When Zr2N (I41/amd, No. 141) is calculated with DFT (r2SCAN), the energy of formation is -1.38 eV per atom.
We ran hybrid DFT (HSE06) on BaAuBi (P63/mmc, No. 194) and found that its computed band gap is 0.00 eV.
We ran DFT (r2SCAN) on the Mössbauer signal from 119Sn nuclei in La4NiSn2 (P21/m, No. 11) and found that its mean isomer shift against CaSnO3 or SnO2 is 1.87 mm/s.
We ran DFT (r2SCAN) on Cu7Ag (C2/m, No. 12) and found that its states at the Fermi level is 0.30 per eV per atom.
When Ba2Sr3Al5Ge (P-6m2) is calculated with DFT (r2SCAN), the nearest neighbours (Al–Al) is 2.68 Å, the nearest neighbours (Sr–Al) is 3.38 Å, the nearest neighbours (Sr–Ge) is 3.38 Å and the nearest neighbours (Ba–Al) is 3.62 Å.
We ran r2SCAN+rVV10 on Cs2Mg3SnAs4 (Cm, No. 8) and found that its volume is 29.8 Å³ per atom.
We ran DFT (r2SCAN) on FeRuTe4 (P2/m) and found that its electron mass (at 6° from [10−1]) is 0.79 m_e, its electron mass (along b) is 1.8 m_e and its electron mass (at 4° from [101]) is 2.6 m_e.
When Th5Sn3 (P63/mcm, No. 193) is calculated with DFT (r2SCAN), the states at the Fermi level per eV per atom of its element (Th 6d) is 0.59, the states at the Fermi level per eV per atom of its element (Th 5f) is 0.17, the states at the Fermi level per eV per atom of its element (Sn 5s) is 0.006 and the states at the Fermi level per eV per atom of its element (Sn 5p) is 0.11.
When SrY12Ni6 (Im-3, No. 204) is calculated with DFT (r2SCAN), the permittivity at 633 nm (ε1) is -2.0 and the permittivity at 633 nm (ε2) is 21.
We ran DFT (r2SCAN) on GdIr2Si2 (P4/nmm) and found that its interband ε2 (0.5 eV) is 52, its interband ε2 (0.75 eV) is 31, its interband ε2 (1 eV) is 39, its interband ε2 (1.25 eV) is 28, its interband ε2 (1.5 eV) is 19 and its interband ε2 (2 eV) is 14.
We ran r2SCAN+rVV10 on Zr3Te2 (I4/mmm, No. 139) and found that its interband ε2 (3 eV) is 14 and its interband ε2 (5 eV) is 8.9.
When K3Np2PuS6 (C2/m, No. 12) is calculated with r2SCAN+rVV10, the electron mass (along b) is 2.1 m_e, the electron mass (along a) is 3.9 m_e and the electron mass (normal to the ab plane) is 42 m_e.